First-principles data

When the etch step (*Ge)3GeBr + HF(g) → (*Ge)2GeBrF + *GeH (HF breaking the Ge-Ge back bond) on H-terminated Ge(111) with one H per top-layer Ge atom (1.25 nm² cell) is calculated with transition-state theory on r²SCAN+rVV10 (remark: this method missed its lab check on barriers), the log10 of the reaction rate per free site (s⁻¹) from the gas at 1 Torr and 25 °C is -28.2, the log10 of the reaction rate per free site (s⁻¹) from the gas at 1 Torr and 250 °C is -14.8, the log10 of the reaction rate per free site (s⁻¹) from the gas at 1 Torr and 600 °C is -7.5, the common logarithm of the elementary-step rate constant in s⁻¹ at 25 °C, referenced to the adsorbed state is -23.3, the common logarithm of the elementary-step rate constant in s⁻¹ at 250 °C, referenced to the adsorbed state is -8.1 and the common logarithm of the elementary-step rate constant in s⁻¹ at 600 °C, referenced to the adsorbed state is -0.1.

We ran transition-state theory on HSE06-D3(BJ)//r²SCAN+rVV10 on the etch step COF2(g) → COF (near the surface, with no covalent bond to it) + F (on 3 Mo) (COF2 breaking its C-F bond) on single-layer MoS2 with one upper-sublayer S vacancy per 16 upper-sublayer S atoms (1.40 nm² cell) (remark: not checked against measurements; its electronic state is in doubt) and found that its log10 of the reaction rate per free site in s⁻¹ from the gas phase at 1 Torr and 25 °C is -27.7, its log10 of the reaction rate per free site in s⁻¹ from the gas phase at 1 Torr and 250 °C is -14.6, its log10 of the reaction rate per free site in s⁻¹ from the gas phase at 1 Torr and 600 °C is -7.3, its decadic logarithm of the barrier-crossing rate constant in s⁻¹ from the adsorbed state at 25 °C is -21.3, its decadic logarithm of the barrier-crossing rate constant in s⁻¹ from the adsorbed state at 250 °C is -6.7 and its decadic logarithm of the barrier-crossing rate constant in s⁻¹ from the adsorbed state at 600 °C is 1.1.

We ran transition-state theory on rev-vdW-DF2//r²SCAN+rVV10 on the reaction Si-H* + BMe3 → Si-BMe2* + CH4 (ligand exchange on a hydrogen-ended surface) on Si(100)-(2×1), with one H on each dimer atom (1.18 nm² cell) (remark: not checked against measurements) and found that its log10 of the reaction rate per free site (s⁻¹) from the gas phase at 1 Torr and 100 °C is -9.4, its log10 of the reaction rate per free site (s⁻¹) from the gas phase at 1 Torr and 200 °C is -7.4, its log10 of the reaction rate per free site (s⁻¹) from the gas phase at 1 Torr and 300 °C is -6.1, its log10 of the reaction rate per free site (s⁻¹) from the gas phase at 1 Torr and 400 °C is -5.2, its decadic logarithm of the unimolecular rate constant (s⁻¹) for reaction of the adsorbed complex at 100 °C is -2.3 and its decadic logarithm of the unimolecular rate constant (s⁻¹) for reaction of the adsorbed complex at 200 °C is 0.4.

When the etch step CH3Cl(g) → CH3 (on 1 O) + Cl (on 1 W) (CH3Cl breaking its C-Cl bond) on bare m-WO3(001) surface (1.08 nm² cell) is calculated with transition-state theory on ωB97M-V//r²SCAN+rVV10 (remark: not checked against measurements), the log10 of the reaction rate per free site (s⁻¹) from the gas at 1 Torr and 25 °C is -20.8, the common logarithm of the elementary-step rate constant in s⁻¹ at 25 °C, referenced to the adsorbed state is -20.6 and the common logarithm of the elementary-step rate constant in s⁻¹ at 600 °C, referenced to the adsorbed state is 0.8.

We ran transition-state theory on ωB97M-V//r²SCAN+rVV10 on the ligand transfer F* + SiCl2(CH3)2 → Cl* + SiFCl(CH3)2, which hands Cl to a top Pb atom (originally bonded to 7 F) on β-phase PbF2(111) (1.35 nm² cell) (remark: r2SCAN+rVV10 missed its lab check on barriers; a barrierless path may exist; a lower path may exist) and found that its log10 of the reaction rate per free site (s⁻¹) from the gas at 1 Torr and 150 °C is 3.1, its log10 of the reaction rate per free site (s⁻¹) from the gas at 1 Torr and 250 °C is 2.6, its log10 of the reaction rate per free site (s⁻¹) from the gas at 1 Torr and 350 °C is 2.3, its log10 of the barrier-crossing rate constant in s⁻¹ from the initial state, 150 °C is 9.4, its log10 of the barrier-crossing rate constant in s⁻¹ from the initial state, 250 °C is 9.9 and its log10 of the barrier-crossing rate constant in s⁻¹ from the initial state, 350 °C is 10.2.

We ran transition-state theory on rev-vdW-DF2//r²SCAN+rVV10 on the reaction N-H* + MoO2Cl2 → N-MoO2Cl* + HCl (first ligand exchange) on θ-TaN(0001) with 1 ML NH on the bulk-continuation N sites (0.89 nm² cell) (remark: r2SCAN+rVV10 missed its lab check on barriers; a higher saddle may lie on the way; a lower path may exist; its electronic state is in doubt) and found that its log10 of the reaction rate per free site in s⁻¹ from the gas at 1 Torr and 100 °C is -3.9, its log10 of the reaction rate per free site in s⁻¹ from the gas at 1 Torr and 200 °C is -3.0, its log10 of the reaction rate per free site in s⁻¹ from the gas at 1 Torr and 300 °C is -2.4 and its log10 of the reaction rate per free site in s⁻¹ from the gas at 1 Torr and 400 °C is -2.0.

We ran transition-state theory on r²SCAN+rVV10 on the etch step (*N)2SiF2 + FNO(g) → (*N)SiF3 + *N(NO) (FNO breaking the Si-N back bond; once the site has reacted with 1 HF; the site also has a dative bond to *NH2) on β-Si3N4(0001) with 6.0 F and 6.0 NH per nm² (1.50 nm² cell) (remark: this method missed its lab check on barriers; a lower path may exist) and found that its log10 of the reaction rate per free site in s⁻¹ from the gas phase at 1 Torr and 25 °C is -2.0, its log10 of the reaction rate per free site in s⁻¹ from the gas phase at 1 Torr and 250 °C is -0.9, its log10 of the reaction rate per free site in s⁻¹ from the gas phase at 1 Torr and 600 °C is -0.1, its decadic logarithm of the barrier-crossing rate constant in s⁻¹ from the adsorbed state at 25 °C is 3.2, its decadic logarithm of the barrier-crossing rate constant in s⁻¹ from the adsorbed state at 250 °C is 6.3 and its decadic logarithm of the barrier-crossing rate constant in s⁻¹ from the adsorbed state at 600 °C is 8.0.

We ran transition-state theory on rev-vdW-DF2//r²SCAN+rVV10 on the ligand transfer F* + CH3COOH → CH3COO* + HF, which hands CH3COO to a top Hf atom (originally bonded to 6 F) on HfF4 (100) (1.52 nm² cell) (remark: r2SCAN+rVV10 missed its lab check on barriers; the products lie above the transition state) and found that its log10 of the reaction rate per free site (s⁻¹) from the gas at 1 Torr and 350 °C is 3.7, its common logarithm of the elementary-step rate constant in s⁻¹ at 150 °C, referenced to the adsorbed state is 0.3, its common logarithm of the elementary-step rate constant in s⁻¹ at 250 °C, referenced to the adsorbed state is 2.6 and its common logarithm of the elementary-step rate constant in s⁻¹ at 350 °C, referenced to the adsorbed state is 4.2.

We ran transition-state theory on r²SCAN+rVV10 on the reaction AsH3(g) → AsH2* + H* (dissociative adsorption; AsH2 goes to the Ga atom and H to the N atom) at two bonded surface atoms (bare Ga and bare N) on clean (110) face of GaAs (1.35 nm² cell) (remark: this method missed its lab check on barriers) and found that its log10 of the reaction rate per free site in s⁻¹ from the gas at 1 Torr and 400 °C is 1.1, its log10 of the reaction rate per free site in s⁻¹ from the gas at 1 Torr and 550 °C is 1.5, its log10 of the reaction rate per free site in s⁻¹ from the gas at 1 Torr and 700 °C is 1.8, its log k (base 10, s⁻¹) referenced to the adsorbed state, T = 400 °C is 6.7, its log k (base 10, s⁻¹) referenced to the adsorbed state, T = 550 °C is 7.8 and its log k (base 10, s⁻¹) referenced to the adsorbed state, T = 700 °C is 8.6.

When the reaction NH3(g) + CH3* → NH2* + CH4(g) (exchange with a surface group; the molecule's H atom bonds to the surface group's C atom, and the rest of the molecule stays on the surface) at a surface In atom on otherwise adsorbate-free InN(10-10) surface (a neighbouring N bears H, 1.61 nm² cell) is calculated with transition-state theory on HSE06-D3(BJ)//r²SCAN+rVV10 (remark: not checked against measurements; the barrier may be largely the molecule's release from another site), the log10 of the reaction rate per free site in s⁻¹ from the gas at 1 Torr and 400 °C is 1.6, the log10 of the reaction rate per free site in s⁻¹ from the gas at 1 Torr and 550 °C is 1.6, the log10 of the reaction rate per free site in s⁻¹ from the gas at 1 Torr and 700 °C is 1.7, the log k (base 10, s⁻¹) referenced to the adsorbed state, T = 400 °C is 1.9, the log k (base 10, s⁻¹) referenced to the adsorbed state, T = 550 °C is 3.9 and the log k (base 10, s⁻¹) referenced to the adsorbed state, T = 700 °C is 5.3.

We ran transition-state theory on HSE06-D3(BJ)//r²SCAN+rVV10 on the reaction AsH3(g) → AsH2* + H* (dissociative adsorption; AsH2 goes to the Ga atom and H to the Bi atom) at two bonded surface atoms (bare Ga and bare Bi) on clean GaAs(110) (1.35 nm² cell) (remark: r2SCAN+rVV10 missed its lab check on barriers) and found that its log10 of the reaction rate per free site in s⁻¹ from the gas at 1 Torr and 400 °C is 0.3, its log10 of the reaction rate per free site in s⁻¹ from the gas at 1 Torr and 550 °C is 0.8, its log10 of the reaction rate per free site in s⁻¹ from the gas at 1 Torr and 700 °C is 1.1, its log k (base 10, s⁻¹) referenced to the adsorbed state, T = 400 °C is 4.9, its log k (base 10, s⁻¹) referenced to the adsorbed state, T = 550 °C is 6.4 and its log k (base 10, s⁻¹) referenced to the adsorbed state, T = 700 °C is 7.4.

We ran transition-state theory on RPBE//r²SCAN+rVV10 on the reaction O-AlMe(OiPr)* + N2O → O-Al(OMe)(OiPr)* + N2 (oxidant's insertion; following O-H* + AlMe2(OiPr) → O-AlMe(OiPr)* + CH4; the grafted Al is bonded to one O and one OH of the surface) on (101)-oriented alpha-cristobalite SiO2 with a silanol number of 4.9 OH/nm2 (all single silanols) (1.63 nm² cell) (remark: not checked against measurements) and found that its log10 of the reaction rate per free site (s⁻¹) from the gas phase at 1 Torr and 100 °C is -24.0, its log10 of the reaction rate per free site (s⁻¹) from the gas phase at 1 Torr and 200 °C is -18.3, its log10 of the reaction rate per free site (s⁻¹) from the gas phase at 1 Torr and 300 °C is -14.6 and its log10 of the reaction rate per free site (s⁻¹) from the gas phase at 1 Torr and 400 °C is -12.0.